Calculated properties

DFT (r2SCAN) predicts that elpasolite F$_{6}$NaRb$_{2}$Sc has a magnetic moment per atom of 0.0 μ_B/atom. DFT (r2SCAN) predicts that Na$_{2}$O$_{5}$PbSr$_{2}$ [C2] has a magnetic moment per atom of 0.0 μ_B/atom. DFT-PBEsol gives O$_{7}$Rb$_{2}$Ti$_{3}$ [R$\bar{3}$m] a magnetic moment per atom of 0.0 μ_B/atom. DFT (r2SCAN) predicts that AgAlGeSe$_{4}$ [I$\bar{4}$] has a magnetic moment per atom of 0.0 μ_B/atom. r2SCAN+rVV10 predicts that K4TiSe4 [Pnma] has a magnetic moment per atom of 0.0 μ_B/atom. DFT (r2SCAN) predicts that As$_{4}$CuInSi$_{2}$ [I$\bar{4}$2m] has a magnetic moment per atom of 0.0 μ_B/atom. DFT (r2SCAN) gives Be$_{4}$CaGe$_{2}$Rh [P4/mmm] a magnetic moment per atom of 0.0 μ_B/atom. hybrid DFT (HSE06) predicts that AlO$_{6}$SbSr$_{2}$ [I4/m] has a magnetic moment per atom of 0.0 μ_B/atom. r2SCAN+rVV10 gives Na$_{2}$Nb$_{3}$O$_{9}$Rb [Pmc2$_{1}$] a magnetic moment per atom of 0.0 μ_B/atom. DFT (r2SCAN) predicts that CaPt2Si2 [I4/mmm] has a magnetic moment per atom of 0.0 μ_B/atom. hybrid DFT (HSE06) gives CsAlTe2 [I-42d] a magnetic moment per atom of 0.0 μ_B/atom. r2SCAN+rVV10 gives AgClS$_{3}$Sb$_{2}$ [P2$_{1}$/m] a magnetic moment per atom of 0.0 μ_B/atom. DFT (r2SCAN) predicts that HMoO$_{6}$V [Cm] has a magnetic moment per atom of 0.0 μ_B/atom. r2SCAN+D4 gives zirconium tetrachloride [Cmmm] a magnetic moment per atom of 0.0 μ_B/atom. DFT (r2SCAN) predicts that BaBiSn$_{2}$ [P4/mmm] has a magnetic moment per atom of 0.0 μ_B/atom. DFT (r2SCAN) predicts that Zn2BeWN4 [Pc] has a magnetic moment per atom of 0.0 μ_B/atom.